[detailed balance with unit sticking on rev-vdW-DF2] Ru(CH2CHCH2)2(cod) adsorbed on Ru(0001), cod: 1,5-cyclooctadiene (remark: this method missed its lab check on binding energies): log10 of the desorption rate constant in s⁻¹ at 200 °C = 1.4, log10 of the desorption rate constant in s⁻¹ at 300 °C = 4.2, log10 of the desorption rate constant in s⁻¹ at 400 °C = 6.1
[LAK on r2SCAN geometries] In-Ga-Zn oxide (amorphous, 2:1:2 metal atomic ratio), In atom (bonded to 5 O and 1 H; to 6 O without the defect; 2.30 Å from the defect) at an O vacancy holding two H (charge +2; as one H on metal and a hydroxyl; the missing O was bonded to 3 In and 1 Ga; nearest metals Ga at 1.8 Å, In at 2.3 Å, In at 2.5 Å, In at 2.5 Å and Ga at 3.6 Å) (remark: such values missed their lab check, which had only other elements; a learned potential made the glass): ¹¹⁵In NQCC (C_Q) = 99 MHz
[HSE06] IGZO in P2/m, P_O defect, with its cations ordered, on the O site with 2 Ga + 2 Zn neighbours at a mean 2.03 Å, net spin 1 μB at charge +2 and 0 μB at charge +1 (remark: one charge is never the lowest (negative U)): mass-weighted atomic displacement between the relaxed +2 and +1 charge states = 3.18 amu^½ Å, largest single-atom relaxation between charge states +2 and +1 = 0.14 Å
[transition-state theory on rev-vdW-DF2//r2SCAN+rVV10] bare Mo(110), HfCl4 adsorbed on a full inhibitor layer of ethanol (bound by EtOH → C2H5O* + ½ H2; 5.9 per nm²), less one molecule per cell,, 1.54 nm² cell, gas at 10 Pa (remark: not checked against measurements; it binds more strongly between the inhibitors; its electronic state is in doubt; rates may be too high at low temperature; the reference layer relaxed to a lower form; with estimated vibrations): log10(equilibrium coverage) of the molecularly adsorbed species at 250 °C, as a fraction of sites and with reactions neglected = -10.3